First-principles data

r²SCAN gives Ca3SSe2 in P-3m1 (at 2 GPa) (remark: without LO-TO splitting) a highest Γ-point phonon frequency of 301 cm^-1. PET-OMAD-S (machine-learned potential) gives chalcopyrite CuGaTe2 an atomic volume of 27 Å³/atom. PBEsol+SOC gives WCo3 in I4/mmm a near-Fermi-level density of states (DOS, window half-width ≈ 0.4 eV) of 1.087 states/eV per atom, a max. atomic spin moment ms of 0.900 Bohr magnetons and a largest absolute orbital contribution to an atom's magnetic moment of 0.064 Bohr magnetons. r2SCAN+D3(BJ) predicts that CaCdSn2O6 in Imm2 (on the lattice of CaMgSn2O6) (remark: without LO-TO splitting) has a highest Γ-point phonon frequency of 800 cm^-1. DSH predicts that HAlS2 in No. 160 has a calculated band gap of 4.3 eV. TM predicts that PdNiAs in No. 189 has a formation enthalpy of -0.4 eV atom⁻¹. LDA gives MgBi4O8 in P-1 (+2% biaxial strain in the (001) plane) a calculated direct band gap of 0.550 eV. PBEsol gives RbKAgRhH6 in No. 156 a lowest q = 0 optical phonon frequency ν_opt (minus sign if imaginary) of 13.23 cm^-1, a mean high-frequency relative permittivity of 3.779, a direction-averaged n(0) of 1.944 and a birefringence Δn (ne − no) of 0.493. r²SCAN predicts that Na4BaSb2 in No. 166 (remark: without LO-TO splitting) has a highest Γ-point phonon frequency of 201 cm^-1. r²SCAN gives NiCu2Pt in No. 123 a C13 of 175.6 GPa, a C33 of 253.6 GPa, a C44 of 95.87 GPa, a ν_VRH of 0.357, an aggregate compressional wave velocity VP of 4.740 km s⁻¹ and an aggregate shear-wave velocity VS of 2.236 km s⁻¹. revTPSS predicts that CuHg2GaS4 in No. 82 has a calculated band gap of 0.0 eV. r2SCAN+rVV10 predicts that Sr2CdI6 in No. 12 has a formation enthalpy of -1.8 eV atom⁻¹. r²SCAN gives In2Ga5P3Bi4 in No. 160 a volumetric mass density of 6.308 g/cm^3, a mean distance to the closest neighbouring atom of 2.572 Å, a lattice parameter along the a axis of 4.308 Å, a cell parameter along the c axis of 74.05 Å and an average of the 4 shortest interatomic distances from the Bi site of 2.709 Å. r2SCAN+D3(BJ) gives HfZr4S3Se7 in No. 156 (uniaxially strained by +1% along [11-20]) an E_strain of 0.912 meV atom⁻¹ and a uniaxial tensile stress (negative in compression) of 1.175 GPa. HSE06 predicts that Tl2SeBr6 in No. 87 has a formation enthalpy of -0.6 eV atom⁻¹. LDA gives Ta2NbW3C3 in No. 156 a calculated band gap of 0.0 eV.